DFT results

According to rev-vdW-DF2, tantalum replacing tungsten (next to 3 Se and 3 Te) in Se1 Te3 W2 in P3m1 (25% Ta) has a unit-cell edge length a of 3.511 Å, a lattice parameter c of 13.79 Å, an average nearest-neighbor distance at the 6-coordinate dopant site of 2.699 Å and a volume change per atom of 1.556 %.

According to DFT (LDA), C1 Mn7 N1 V1 in P4/mmm (remark: doubtful) has a DOS within ~0.4 eV of EF of 0.982 states/eV per atom, a spin polarisation near the Fermi level of 22.59 %, a maximum site-projected spin moment of 2.353 μB and a mixing energy relative to VMn7N2 and VMn7C2 in the P4/mmm structure of 14.14 meV atom⁻¹.

At the DFT (LDA) level, cobalt nickel palladium silicide (Co6NiPdSi8) in R3 shows a V/N of 10.8 Å³ per atom.

According to GW (G₀W₀@PBE), Al3 B1 Ga2 N6 in P31m has a theoretical E_gap of 4.84 eV.

At the DFT-PBE level, the (11-20) hcp Re surface in P6_3/mmc (9.7 Å film) shows a DOS within ~0.2 eV of EF of 0.710 states/eV per atom.

According to DFT (r2SCAN), bismuth replacing tin (next to 11 Ag and 1 Cu) in Ag5CuSn2 intermetallic in P2_1/m (25% Bi) has a DOS within ~0.4 eV of EF of 0.246 states/eV per atom.

At the EAM (force field) level, the (11-20) face of FeCo2Ni4 intermetallic in R-3m (3.7 Å film) shows a specific surface energy of 2.10 J/m^2.

At the DFT-PBEsol level, a (110)-oriented slab of cobalt silicide (CoSi2) (about 9 Å thick) shows a DOS within ~0.2 eV of EF of 0.536 states/eV per atom.

At the DFT-PBE level, the (100) surface of YAlGe in Cmcm (4.1 Å film) shows a workfunction of 3.55 eV.

According to DFT (LDA), the (11-20) face of nickel indium antimonide (Ni4InSb) in P-6m2 (8.4 Å film) has a nearest-neighbor distance averaged over all atoms of 2.467 Å, a geometric slab thickness excluding atomic radii of 6.963 Å and a smallest interatomic separation of 2.392 Å.

At the vdW-DF2 level, a neutral hafnium-on-tantalum antisite (site 3 of 3) in hafnium tantalum niobium carbide (Hf2Ta3NbC6) in Pm (24-atom cell, from the pure elements) (remark: doubtful: it includes the strain energy of another functional's geometry) shows a formation energy of -0.66 eV.

According to DFT-PBEsol, a neutral boron vacancy in schiavinatoite (BNbO4) (36-atom cell, from the pure elements) (remark: doubtful: it includes the strain energy of another functional's geometry) has a formation energy of 11.07 eV.